{"formula": "AgIn3Pt2Y3", "sg": "P31m, No. 157", "case": "neutral indium monovacancy, supercell of 27 atoms", "xc": "r2SCAN-L", "density of states within about 0.4 eV of the Fermi level [states/eV per atom]": 0.535}
{"formula": "Si3C4", "sg": "Imm2", "xc": "vdW-DF2", "density of states within about 0.4 eV of the Fermi level [states/eV per atom]": 0.120}
{"formula": "CaGa2MgPd2", "sg": "P-3m1, No. 164", "case": "copper substituting for palladium, on 1 of 12 sublattice sites", "xc": "HSE06", "density of states within about 0.4 eV of the Fermi level [states/eV per atom]": 0.348}
{"formula": "ordered W0.875Mo0.125N", "sg": "P2, No. 3", "case": "neutral tungsten monovacancy (site 3 of 4), supercell of 32 atoms", "xc": "HSE03", "density of states within about 0.4 eV of the Fermi level [states/eV per atom]": 0.382}